* gaseous Pb(OH)4: PBE0-D3(BJ) central-atom-to-ligand Pb-O distance 2.046 Å, intrinsic atomic orbital (IAO) charge of the central Pb atom 1.72 e, QTAIM charge on the central Pb 2.09 e